Calculated properties

r2SCAN on r2SCAN+rVV10 geometries run on alpha-quartz SiO2(0001) bearing 9.7 geminal silanol groups per square nanometer, surface O atom (bonded to H and Si, and to In of the adsorbate; donating an H bond to O; 0.2 Å below the adsorbate-free surface's top heavy atom) beside intact adsorbed InCl3, adsorbed at a surface density of 0.70 × 10¹⁴ per cm² finished: initial-state Bader charge of O (no core hole) = -1.49 e, q_Bader(O) with the core hole (hole charge included) = -0.89 e